First-principles data

With DFT-HSE06, we obtain for Cd8 S6 Se1 Te1 in No. 6 a mass density of 4.976 g/cc, a mean NN distance of 2.571 Å, a unit-cell parameter a of 7.347 Å, a lattice parameter b of 4.244 Å, a c lattice constant of 14.11 Å and an angle β between the conventional lattice vectors a and c of 100.0 deg.
With DFT-r2SCAN, we obtain for CaMgGe4O10 in Pmc21 a mass density of 5.085 g/cc, a mean NN distance of 1.888 Å, a unit-cell parameter a of 5.676 Å, a lattice parameter b of 7.334 Å, a c lattice constant of 8.078 Å and an average distance between Ca and its 8 nearest neighbours of 2.415 Å.
Calculations on the calcium tin cadmium oxide CaSnCd2O4 in No. 25 with DFT-HSE06 yield a mass density of 5.115 g/cc, a mean NN distance of 2.182 Å, a unit-cell parameter a of 3.817 Å, a lattice parameter b of 7.400 Å, a c lattice constant of 5.144 Å and an average distance between Cd and its 4 nearest neighbours of 2.211 Å.
Calculations on Si4Se3S in P1 with r²SCAN+rVV10 yield a mass density of 3.317 g/cc, a mean NN distance of 2.246 Å, a unit-cell parameter a of 5.252 Å, a lattice parameter b of 5.253 Å, a c lattice constant of 7.194 Å and an average distance between Se and its 2 nearest neighbours of 2.297 Å.
Calculations on Mg4La2PdPt in Amm2 with DFT-r2SCAN yield a mass density of 5.946 g/cc, a mean NN distance of 2.842 Å, a unit-cell parameter a of 8.324 Å, a lattice parameter b of 4.336 Å, a c lattice constant of 10.47 Å and an average distance between Pd and its 9 nearest neighbours of 2.908 Å.
With DFT-r2SCAN, we obtain for the Ta-Nb-Ni compound TaNbNi2 in No. 74 a mass density of 11.34 g/cc, a mean NN distance of 2.571 Å, a unit-cell parameter a of 4.454 Å, a lattice parameter b of 4.454 Å, a c lattice constant of 11.55 Å and an average distance between Ta and its 14 nearest neighbours of 2.875 Å.
Calculations on PdCuAu6 in I4/mmm with DFT-r2SCAN yield a mass density of 16.97 g/cc, a mean NN distance of 2.799 Å and an average distance between Au and its 12 nearest neighbours of 2.881 Å.
Calculations on Cu3AgHg2Sn2S4Se4 in P1 with DFT-r2SCAN yield a mass density of 6.053 g/cc, a mean NN distance of 2.406 Å, a unit-cell parameter a of 7.018 Å, a lattice parameter b of 7.100 Å, a c lattice constant of 8.027 Å and an average distance between Cu and its 4 nearest neighbours of 2.383 Å.